Computed values

DFT (r2SCAN) gives a free-standing 1.58 nm diameter [111] nanowire of Al [Fm-3m] (85 atoms per repeat) (remark: not checked against measurements) an energy per atom relative to the bulk crystal at 0 K of 0.290 eV per atom and an excess energy per unit nominal surface area at 0 K of 1.16 J/m^2.